Computed values

Compound & Space group & Theory & Result \\
\hline
YMgScSe$_4$ & No. 74 & r²SCAN+rVV10 & EFG V$_{zz}$ (Sc) -0.71 ×10²¹ V/m²; Sc-site field-gradient asymmetry parameter 0.84; magnitude of C$_Q$(Sc) 3.76 MHz; frequency of the uppermost Sc NQR line 0.745 MHz \\
TCP & No. 166 & r2SCAN meta-GGA & EFG V$_{zz}$ (P) -0.88 ×10²¹ V/m²; P-site field-gradient asymmetry parameter 0.00 \\
cubic (NH$_4$)$_2$TeBr$_6$ & - & r²SCAN+rVV10 & EFG V$_{zz}$ (N) 0.00 ×10²¹ V/m²; EFG V$_{zz}$ (H) 3.10 ×10²¹ V/m²; H-site field-gradient asymmetry parameter 0.00; magnitude of C$_Q$(H) 0.214 MHz; frequency of the uppermost H NQR line 0.160 MHz; EFG V$_{zz}$ (Te) 0.00 ×10²¹ V/m² \\
HfMnCo$_4$ & No. 216 & r2SCAN meta-GGA & EFG V$_{zz}$ (Hf) 0.00 ×10²¹ V/m²; EFG V$_{zz}$ (Mn) 0.00 ×10²¹ V/m²; EFG V$_{zz}$ (Co) -4.15 ×10²¹ V/m²; Co-site field-gradient asymmetry parameter 0.00; magnitude of C$_Q$(Co) 42.1 MHz; frequency of the uppermost Co NQR line 9.02 MHz \\
C$_{20}$H$_{11}$Br$_2$NO$_2$ & No. 2 & r²SCAN+rVV10 & EFG V$_{zz}$ (N) -9.48 ×10²¹ V/m²; N-site field-gradient asymmetry parameter 0.30; magnitude of C$_Q$(N) 4.69 MHz; frequency of the uppermost N NQR line 3.87 MHz \\
CaY$_2$Ni$_4$Al$_2$ & No. 12 & r2SCAN meta-GGA & EFG V$_{zz}$ (Al) 3.72 ×10²¹ V/m²; Al-site field-gradient asymmetry parameter 0.22; magnitude of C$_Q$(Al) 13.2 MHz; frequency of the uppermost Al NQR line 3.92 MHz \\
Rb$_3$Sc$_2$HfTe$_6$ & No. 12 & r²SCAN+rVV10 & EFG V$_{zz}$ (Sc) -0.64 ×10²¹ V/m²; Sc-site field-gradient asymmetry parameter 0.04; magnitude of C$_Q$(Sc) 3.41 MHz; frequency of the uppermost Sc NQR line 0.731 MHz; EFG V$_{zz}$ (Hf) -2.85 ×10²¹ V/m²; Hf-site field-gradient asymmetry parameter 0.07 \\
Zr$_4$RhBi$_2$ & No. 140 & r2SCAN meta-GGA & EFG V$_{zz}$ (Bi) 16.1 ×10²¹ V/m²; Bi-site field-gradient asymmetry parameter 0.48; magnitude of C$_Q$(Bi) 165 MHz; frequency of the uppermost Bi NQR line 26.9 MHz \\
Y$_2$Pt$_4$Ga$_3$Si & No. 115 & r2SCAN meta-GGA & EFG V$_{zz}$ (Y) 4.23 ×10²¹ V/m²; Y-site field-gradient asymmetry parameter 0.20; EFG V$_{zz}$ (Si) -0.99 ×10²¹ V/m²; Si-site field-gradient asymmetry parameter 0.00 \\
Ti$_2$Ni$_3$Ir$_3$ & No. 47 & r2SCAN meta-GGA & EFG V$_{zz}$ (Ti) 1.46 ×10²¹ V/m²; Ti-site field-gradient asymmetry parameter 0.79; magnitude of C$_Q$(Ti) 8.74 MHz; frequency of the uppermost Ti NQR line 1.75 MHz \\
Y$_4$InSnC$_2$ & No. 187 & r2SCAN meta-GGA & EFG V$_{zz}$ (In) -34.8 ×10²¹ V/m²; In-site field-gradient asymmetry parameter 0.00; magnitude of C$_Q$(In) 650 MHz; frequency of the uppermost In NQR line 108 MHz; EFG V$_{zz}$ (Sn) -41.3 ×10²¹ V/m²; Sn-site field-gradient asymmetry parameter 0.00 \\
MgFe$_3$(P$_2$O$_7$)$_2$ & No. 14 & r²SCAN+U & EFG V$_{zz}$ (Mg) 1.29 ×10²¹ V/m²; Mg-site field-gradient asymmetry parameter 0.87; magnitude of C$_Q$(Mg) 6.19 MHz; frequency of the uppermost Mg NQR line 1.67 MHz \\
Au$_4$GaSb & No. 2 & r2SCAN meta-GGA & EFG V$_{zz}$ (Ga) -10.4 ×10²¹ V/m²; Ga-site field-gradient asymmetry parameter 0.45; magnitude of C$_Q$(Ga) 43.1 MHz; frequency of the uppermost Ga NQR line 22.3 MHz; EFG V$_{zz}$ (Sb) -6.06 ×10²¹ V/m²; Sb-site field-gradient asymmetry parameter 0.46 \\
K$_2$Po$_5$ & No. 12 & r²SCAN+rVV10 & EFG V$_{zz}$ (K) -0.65 ×10²¹ V/m²; K-site field-gradient asymmetry parameter 0.35; magnitude of C$_Q$(K) 0.953 MHz; frequency of the uppermost K NQR line 0.486 MHz \\
BaAlGe & No. 198 & r2SCAN meta-GGA & EFG V$_{zz}$ (Ba) 2.61 ×10²¹ V/m²; Ba-site field-gradient asymmetry parameter 0.20; magnitude of C$_Q$(Ba) 14.9 MHz; frequency of the uppermost Ba NQR line 7.51 MHz; EFG V$_{zz}$ (Al) 1.31 ×10²¹ V/m²; Al-site field-gradient asymmetry parameter 0.18 \\
NaPtF$_6$ & No. 148 & r2SCAN meta-GGA & EFG V$_{zz}$ (Na) -0.21 ×10²¹ V/m²; Na-site field-gradient asymmetry parameter 0.00; magnitude of C$_Q$(Na) 0.527 MHz; frequency of the uppermost Na NQR line 0.263 MHz; EFG V$_{zz}$ (F) 21.9 ×10²¹ V/m²; F-site field-gradient asymmetry parameter 0.28 \\
ZnAm$_6$Si$_2$S$_{14}$ & No. 143 & r2SCAN meta-GGA & EFG V$_{zz}$ (Zn) 0.12 ×10²¹ V/m²; Zn-site field-gradient asymmetry parameter 0.00; magnitude of C$_Q$(Zn) 0.345 MHz; frequency of the uppermost Zn NQR line 0.103 MHz \\
CdAlRhS$_4$ & No. 91 & r2SCAN meta-GGA & EFG V$_{zz}$ (Rh) 0.71 ×10²¹ V/m²; Rh-site field-gradient asymmetry parameter 0.25 \\
CsOsF6 & R-3m & r2SCAN meta-GGA & EFG V$_{zz}$ (Cs) 3.92 ×10²¹ V/m²; Cs-site field-gradient asymmetry parameter 0.00; magnitude of C$_Q$(Cs) 0.325 MHz; frequency of the uppermost Cs NQR line 0.070 MHz; EFG V$_{zz}$ (F) 13.7 ×10²¹ V/m²; F-site field-gradient asymmetry parameter 0.06 \\
CaInSn2 & P4/mmm & r2SCAN meta-GGA & EFG V$_{zz}$ (Ca) -0.34 ×10²¹ V/m²; Ca-site field-gradient asymmetry parameter 0.00; magnitude of C$_Q$(Ca) 0.335 MHz; frequency of the uppermost Ca NQR line 0.072 MHz; EFG V$_{zz}$ (In) 4.24 ×10²¹ V/m²; In-site field-gradient asymmetry parameter 0.00 \\
Y$_3$Se$_2$S & No. 164 & r2SCAN meta-GGA & EFG V$_{zz}$ (Se) 1.12 ×10²¹ V/m²; Se-site field-gradient asymmetry parameter 0.00; EFG V$_{zz}$ (S) -0.61 ×10²¹ V/m²; S-site field-gradient asymmetry parameter 0.00; magnitude of C$_Q$(S) 1.03 MHz; frequency of the uppermost S NQR line 0.515 MHz \\
TaNb$_{12}$Bi$_3$ & No. 47 & r2SCAN meta-GGA & EFG V$_{zz}$ (Ta) -4.43 ×10²¹ V/m²; Ta-site field-gradient asymmetry parameter 0.57; magnitude of C$_Q$(Ta) 339 MHz; frequency of the uppermost Ta NQR line 70.3 MHz \\
TlCu2ICl2 & P21/m & r²SCAN+rVV10 & EFG V$_{zz}$ (Tl) -2.90 ×10²¹ V/m²; Tl-site field-gradient asymmetry parameter 0.70; EFG V$_{zz}$ (Cu) 2.41 ×10²¹ V/m²; Cu-site field-gradient asymmetry parameter 0.49; magnitude of C$_Q$(Cu) 12.8 MHz; frequency of the uppermost Cu NQR line 6.66 MHz \\
AcCuTh2N4 & Cmcm & r2SCAN meta-GGA & EFG V$_{zz}$ (Cu) -5.30 ×10²¹ V/m²; Cu-site field-gradient asymmetry parameter 0.90; magnitude of C$_Q$(Cu) 28.2 MHz; frequency of the uppermost Cu NQR line 15.9 MHz; EFG V$_{zz}$ (Ac) 16.7 ×10²¹ V/m²; Ac-site field-gradient asymmetry parameter 0.62 \\